With PET-OMAD-S (machine-learned potential), we obtain for orthorhombic SiGeO₄ (C222₁, no. 20) a mixing energy relative to SiO₂ and GeO₂ in the P41212 structure of 13.30 meV/atom.